Calculated properties

Within DFT (PBE), Ta2O5 [Pmmn] is found to have a lattice parameter along the a axis of 3.875 Å, a b of 13.12 Å, a c of 3.906 Å, a volumetric mass density of 7.391 g/cm^3, a mean nearest-neighbour distance of 1.926 Å and a min. internuclear distance of 1.889 Å. Measurements on Ta2O5 (α, tetragonal) find a density of 8.37 g/cm³.